Calculations on LuNi2Al3 (P6/mmm) (r2SCAN structure) with r2SCAN yield a (ρ₀λ)_a, constant mean free path of 17.5 ×10⁻¹⁶ Ω m², a c-axis ρ₀λ figure of merit in the constant-mean-free-path approximation of 13.2 ×10⁻¹⁶ Ω m² and a resistivity scaling figure of merit ρλ (constant-λ approximation, from orientation-averaged σ) of 15.8 ×10⁻¹⁶ Ω m². Calculations on the gas-phase reaction cyclo[C(CHCH2)CHCHCHCHCH] → cyclo[C(CCH)CHCHCHCHCH] + H2 with optB88-vdW//PBE0-D3(BJ) (remark: not checked against measurements) yield a heat of reaction, ΔH, at 298 K of 165.1 kJ/mol. With detailed balance with unit sticking on rev-vdW-DF2, we obtain for Pt(acac)2 adsorbed on Si-terminated PtSi(011) (axes b < a < c) (acac: acetylacetonate) (remark: this method missed its lab check on binding energies) a log10 of the thermal desorption rate constant k$_{des}$ in s⁻¹ at 200 °C of -4.2, a log10 of the thermal desorption rate constant k$_{des}$ in s⁻¹ at 300 °C of -0.4 and a log10 of the thermal desorption rate constant k$_{des}$ in s⁻¹ at 400 °C of 2.3. Calculations on the reaction Si-H + H2O → Si-OH + H2 of one molecule with one Si-H bond in Si-rich hydrogenated amorphous silicon nitride (a-SiN:H, 13 at.% H, Si$_{52}$N$_{56}$H$_{16}$ supercell) (minimum encountered when sampling such bonds) with r2SCAN+rVV10 (remark: barely checked against measurements; the glass is a bond-switching model; probably about 0.2 eV too low, to judge by coupled cluster on molecules) yield an energy of the activated complex relative to the free gas and the bare glass of 0.64 eV. With HSE06-D3//r2SCAN+rVV10, we obtain for atomic N adsorbed on hydroxylated monoclinic ZrO2(-111), with 4.5 bridging OH per nm² (coverage 0.75 per nm²) (remark: not checked against measurements) a binding energy to the surface (negative if bound) of -1.62 eV and an adsorption energy relative to ½ N$_{2}$ of 3.29 eV. With transition-state theory on rev-vdW-DF2//r2SCAN+rVV10, we obtain for the reaction Hf(NMe2)4 → C8H23HfN4* + H* (by C-H scission; Hf(NMe2)4 = tetrakis(dimethylamido)hafnium) at a full inhibitor layer of (dimethylamino)trimethylsilane (bound by SiMe3(NMe2) → SiC5H14N* + ½ H2; 2.0 per nm²) on clean (0001) facet of Co (10 Pa gas pressure, 1.47 nm² cell) (remark: not checked against measurements; an unconfirmed saddle; assumes that the H is carried off; the inhibitors move aside, over an unknown barrier; with estimated vibrations) a log10 of the net rate per site in s⁻¹ at 150 °C, ignoring competing reactions of -9.6, a log10 of the net rate per site in s⁻¹ at 250 °C, ignoring competing reactions of -8.8 and a log10 of the net rate per site in s⁻¹ at 350 °C, ignoring competing reactions of -8.2. With r2SCAN, we obtain for Ar trapped at a vacancy of Cu in copper dialuminide (#140) (Ar with 11 Al and 3 Cu neighbors, one Al having left its site to become an antisite on the Cu sublattice) (remark: not checked against measurements; the small cell strains the interstitial, raising its energy) an interstitial Ar–vacancy binding energy without zero-point correction (positive = attractive) of 1.70 eV and an E$_{bind}$(Ar_i–vacancy) incl. ZPE (attraction positive) of 1.69 eV. With r2SCAN+rVV10//rev-vdW-DF2, we obtain for adsorbed layer of F atoms on Si-terminated CoSi$_{2}$(111) (1.12 nm² surface supercell) (remark: not checked against measurements; the surface itself rearranges; the thin slab's top layer has slid) an average formation energy per adsorbed species at 8.1 per square nanometre, relative to F$_{2}$ in the gas phase of -4.28 eV. Calculations on an O atom (bonded to 3 In; to 4 In without the defect; 3.76 Å from the defect) at interstitial H (charge +1; as a hydroxyl; nearest metals In at 2.6 Å, In at 2.6 Å, In at 2.7 Å, In at 3.1 Å and In at 3.3 Å) in In$_{2}$O$_{3}$ in the amorphous state with r2SCAN (remark: such values missed their lab check; a learned potential made the glass) yield a C_Q (e²qQ/h) of ¹⁷O of 4.80 MHz and an asymmetry η$_{Q}$ of the quadrupole coupling tensor of 0.72. Calculations on an O atom (bonded to 1 In and 3 Zn; 2.89 Å from the defect) at interstitial H (charge -1; as H on metal; nearest metals Zn at 1.7 Å, Zn at 1.7 Å, Ga at 2.8 Å, Zn at 3.4 Å and Ga at 3.5 Å) in InGaZnO$_{4}$ in the amorphous state with r2SCAN (remark: not checked against measurements; a learned potential made the glass; usually not the lowest form at this charge; includes a lasting rearrangement of the glass; without the cell's charged background, about 0.2 eV higher per unit of positive charge; with the core hole its sign may differ) yield an O 1s binding energy shift without final-state effects, relative to the O average in the defect-free film of 0.03 eV and a defect-induced initial-state shift in the O 1s binding energy of the same atom of -0.07 eV. With r2SCAN, we obtain for an In atom (bonded to 6 O; 3.74 Å from the defect) at interstitial H (charge -1; as a hydroxyl; nearest metals Ga at 2.4 Å, Zn at 2.4 Å, Zn at 2.6 Å, Zn at 2.7 Å and Zn at 2.9 Å) in amorphous mixed oxide of indium, gallium and zinc in the atomic proportions 2:1:2 (remark: not checked against measurements; a learned potential made the glass; metals trap two of the electrons, and in HSE06 such forms are almost never as stable as charge +1; includes a lasting rearrangement of the glass; without the cell's charged background, about 0.2 eV higher per unit of positive charge; with the core hole its sign may differ) an In 1s binding energy shift without final-state effects, relative to the In average in the defect-free film of 0.03 eV and a defect-induced initial-state shift in the In 1s binding energy of the same atom of 0.03 eV. Calculations on a surface Ti atom (bonded to H and 5 N; 0.1 Å above the adsorbate-free surface's top heavy atom) beside reacted tBuCOOH (split into C5H9O2 (on Ti) and H (on Ti)) on bare TiN (100) substrate (surface concentration Γ = 0.86 nm⁻²) with r2SCAN ΔSCF on r2SCAN+rVV10 geometries (remark: its lab check passed, but had no case like this; its calibration, in a metal, may not carry over; other products may be lower) yield a Ti 2p3/2 binding energy (referenced to the Fermi level, calibrated to one measured line) of 455.02 eV. Calculations on w-ZnO containing uncompensated V_O at 2.08% of the O sites (σ = 0, Zn$_{48}$O$_{47}$ supercell) with PBEsol (remark: not checked against measurements) yield a longitudinal bulk acoustic wave velocity along the c axis, open circuit of 6.23 km s⁻¹. Calculations on interstitial Li in C (Fd-3m) (charge -1, no free-carrier scattering, 1e20 defects/cm³) with PBEsol (partly with r2SCAN force constants) + T-matrix and Boltzmann transport (remark: the same calculation in r2SCAN missed its lab check on dopants that give free carriers; from a small supercell, whose images affect the defect strongly) yield a mean phonon-defect scattering rate τ⁻¹ at a frequency of 4 THz of 0.26 ns⁻¹, a mean phonon-defect scattering rate τ⁻¹ at a frequency of 6 THz of 1.5 ns⁻¹, a mean phonon-defect scattering rate τ⁻¹ at a frequency of 8 THz of 5.7 ns⁻¹, a mean phonon-defect scattering rate τ⁻¹ at a frequency of 12 THz of 55 ns⁻¹, a mean phonon-defect scattering rate τ⁻¹ at a frequency of 16 THz of 160 ns⁻¹ and a mean phonon-defect scattering rate τ⁻¹ at a frequency of 24 THz of 110 ns⁻¹. Calculations on a Si atom (bonded to 1 O at 1.68 Å and 3 Si at 2.34 to 2.40 Å; 2.0 Å from the defect's centre; 2.7 Å into the Si from the interface) at a regular Si-Si bond with added Cl (charge +1; 1.5 Å into the Si from the interface) in a stack of SiO2 on Si(001) (model 2) with PBEsol ΔSCF on HSE06 geometries (remark: atoms' shifts narrowly missed their lab check; one small model of the interface; the named bond stays whole, and another breaks; the frozen core made Si's shifts 12% too large in test molecules) yield a Si 2p core-level shift relative to the mean binding energy inside defect-free Si of 1.34 eV, a Si 2p core-level shift in the initial-state approximation, relative to the average for atoms inside the silicon in the absence of the defect of 1.15 eV and a total minus initial-state Si 2p binding energy shift, both relative to the interior average of the defect-free Si of 0.19 eV. With HSE06, we obtain for F interstitial in an Ru(0001)/amorphous Al$_{2}$O$_{3}$/Ru(0001) stack (at interface 1, 2.2 Å away from the last atomic plane of the electrode, 10.5×10¹³ cm⁻²) (remark: one site in one model; run without spin) a number of electrons donated to the metal gate by the defect, Bader partitioning of -0.62 and a fluorine Bader charge of -0.87 e.